Calculations on low cristobalite (SiO2) with HSE yield an enthalpy of formation of -2.93 eV atom⁻¹. When it is measured, the formation enthalpy is -215.95 kcal/mol (β-cristobalite, 298 K, low-temperature form, below 523 K). With r²SCAN, we obtain for RhSbSe in P213 an enthalpy of formation of -0.63 eV atom⁻¹.